{"compound": "HfS2 (P-3m1) with Cl on 5.56% of the S sites (1.7×10²¹ cm⁻³)", "system": "bulk layered crystal, periodic array of neutral dopants, at the undoped r2SCAN+rVV10 lattice, no spin-orbit coupling", "method": "r2SCAN on r2SCAN+rVV10 geometries", "remark": "the same calculation in HSE06 missed its lab check", "m*_e,opt [mₑ]": 0.775, "bare free-carrier plasmon energy [eV]": 1.72}